DFT results

compound & space group & case & theory & remark & result \\
\hline
Al vacancy on Al/Cu-terminated D513 Cu2Al3(10-10) & - & most stable bulk-truncated termination & DFT (r2SCAN) & not checked against measurements; its lowest form is Cu vacancy plus Cu on Al's site; a lower form of the defect may exist; this ideal face wouldn't be stable in equilibrium & Vineyard attempt frequency (across [010]) 490 THz; magnitude of the saddle's imaginary frequency (across [010]) 2.1 THz \\
V_Ni on the Al/Ni-terminated (211) surface of CsCl-type NiAl & - & non-reconstructed surface & DFT (r2SCAN) & not checked against measurements & Vineyard attempt frequency (along [01-1]) 16 THz; magnitude of the saddle's imaginary frequency (along [01-1]) 2.3 THz \\
the Al vacancy on Al/Ru-terminated Os2Al3-type Ru2Al3(110) & - & ideal cut & DFT (r2SCAN) & not checked against measurements; its lowest form is Ru vacancy plus Ru on Al's site; this ideal face wouldn't be stable in equilibrium; uses lower magnetic states in which it wasn't relaxed & Vineyard attempt frequency (across [-110]) 87 THz; magnitude of the saddle's imaginary frequency (across [-110]) 3.7 THz \\
the Al vacancy on Al/Li-terminated L12 Al3Li(111) & - & top atoms shifted to the lowest form found in the cut's own cell & DFT (r2SCAN) & not checked against measurements; its lowest form is Al vacancy plus Li on Al's site plus Al on Li's site; a lower form of the defect may exist; this form of the face wouldn't be stable in equilibrium & Vineyard attempt frequency (across [10-1]) 110 THz; magnitude of the saddle's imaginary frequency (across [10-1]) 2.6 THz \\
IrSi (iridium monosilicide) & Pnma, no. 62 & vacancy on the Si sublattice & DFT (r2SCAN) & not checked against measurements; the perfect crystal would probably distort at 0 K; a lower path may exist; the crystal distorts easily, so it may depend on the cell; an unusually small prefactor, for which the harmonic approximation is untested & Vineyard attempt frequency (along a) 0.087 THz \\
Co adatom on Si-terminated fluorite CoSi2(311) & - & most stable bulk-truncated termination & DFT (r2SCAN) & not checked against measurements; its lowest form is Si vacancy plus Si adatom plus Co adatom; the vibrations may not be converged with the k-points; the vibrations' electronic state is unsure; this ideal face wouldn't be stable in equilibrium & Vineyard attempt frequency (along [0-11]) 27 THz \\
Zr vacancy on Si-terminated C49 ZrSi2(021) & - & non-reconstructed surface & DFT (r2SCAN) & not checked against measurements; its lowest form is Si vacancy plus Si on Zr's site; a lower path may exist; a lower form of the defect may exist; another, rearranged cut of this plane is lower; this ideal face wouldn't be stable in equilibrium; an unusually large prefactor, for which the harmonic approximation is untested & Vineyard attempt frequency (across [100]) 26000 THz \\
Si vacancy on Ni/Si-terminated fluorite NiSi2(331) & - & most stable bulk-truncated termination & DFT (r2SCAN) & not checked against measurements; this ideal face wouldn't be stable in equilibrium & Vineyard attempt frequency (across [-110]) 69 THz; magnitude of the saddle's imaginary frequency (across [-110]) 2.9 THz \\
Si_ad on Si-terminated RuSi(111) (CsCl type) & - & most stable bulk-truncated termination & DFT (r2SCAN) & not checked against measurements; this ideal face wouldn't be stable in equilibrium & Vineyard attempt frequency 14 THz; magnitude of the saddle's imaginary frequency 1.6 THz \\
the W adatom on bcc W(321) & - & ideal cut & DFT (r2SCAN) & not checked against measurements & Vineyard attempt frequency (along [-111]) 5.8 THz; magnitude of the saddle's imaginary frequency (along [-111]) 2.4 THz \\
hafnium adatom on the mixed aluminum–hafnium termination of CrB-type HfAl(001) & - & non-reconstructed surface & DFT (r2SCAN) & not checked against measurements; its lowest form is Hf on Al's site plus Al adatom; uses lower magnetic states in which it wasn't relaxed; this ideal face wouldn't be stable in equilibrium & Vineyard attempt frequency (along [100]) 73 THz; magnitude of the saddle's imaginary frequency (along [100]) 2.6 THz \\
zirconium adatom on the mixed silicon–zirconium termination of CrB-type ZrSi(111) & - & most stable bulk-truncated termination & DFT (r2SCAN) & not checked against measurements; uses lower magnetic states in which it wasn't relaxed; the path runs obliquely to this direction & Vineyard attempt frequency (along [1-10]) 33 THz; magnitude of the saddle's imaginary frequency (along [1-10]) 1.8 THz \\
La_ad on La-terminated C15-Al2La(331) & - & most stable bulk-truncated termination & DFT (r2SCAN) & not checked against measurements; its lowest form is La on Al's site plus Al adatom; a lower path may exist; uses lower magnetic states in which it wasn't relaxed; this ideal face wouldn't be stable in equilibrium & Vineyard attempt frequency (across [-110]) 12 THz; magnitude of the saddle's imaginary frequency (across [-110]) 1.4 THz \\
adsorbed Si atom on Pd-terminated Pd2Si(10-11) (Fe2P type) & - & most stable bulk-truncated termination & DFT (r2SCAN) & not checked against measurements; the vibrations may not be converged with the k-points; the crystal distorts easily, so it may depend on the cell; may be far off, as the crystal is nearly unstable; the path runs obliquely to this direction & Vineyard attempt frequency (along [010]) 5.6 THz \\
Lu vacancy on Al/Lu-terminated C15 Al2Lu(110) & - & most stable bulk-truncated termination & DFT (r2SCAN) & not checked against measurements; a lower electronic state may exist; this ideal face wouldn't be stable in equilibrium & Vineyard attempt frequency (along [-110]) 10 THz; magnitude of the saddle's imaginary frequency (along [-110]) 1.6 THz \\
single Al vacancy on Zr3Al(100) (L1_2 phase, Al/Zr termination) & - & top atoms rearranged into the most stable geometry found in the bulk-terminated surface cell & DFT (r2SCAN) & not checked against measurements; uses lower magnetic states in which it wasn't relaxed & Vineyard attempt frequency 420 THz; magnitude of the saddle's imaginary frequency 1.5 THz \\
the Cu vacancy on Al-terminated C2/m CuAl(110) & - & ideal cut, lowest-energy termination, cell with β = 125° & DFT (r2SCAN) & not checked against measurements; its lowest form is Al vacancy plus Al on Cu's site; a lower path may exist; a lower form of the defect may exist; may depend on the cell's size; this ideal face wouldn't be stable in equilibrium; the path runs obliquely to this direction & Vineyard attempt frequency (along [1-10]) 110 THz; magnitude of the saddle's imaginary frequency (along [1-10]) 1.0 THz \\
Si adatom on Mo/Si-terminated A15 Mo3Si(100) & - & most stable bulk-truncated termination & DFT (r2SCAN) & not checked against measurements & Vineyard attempt frequency (along the slower of two perpendicular surface axes) 1.9 THz; magnitude of the saddle's imaginary frequency (along the slower of two perpendicular surface axes) 2.2 THz \\
Si_ad on Si-terminated NiSi(011) (MnP type) & - & most stable bulk-truncated termination & DFT (r2SCAN) & not checked against measurements & Vineyard attempt frequency (across [100]) 1.4 THz; magnitude of the saddle's imaginary frequency (across [100]) 1.9 THz \\
vacant Ca site on the Ca-terminated (100) facet of Al2Ca in the C15 structure & - & most stable bulk-truncated termination & DFT (r2SCAN) & not checked against measurements; this ideal face wouldn't be stable in equilibrium & Vineyard attempt frequency (along the slower of two perpendicular surface axes) 35 THz; magnitude of the saddle's imaginary frequency (along the slower of two perpendicular surface axes) 1.9 THz \\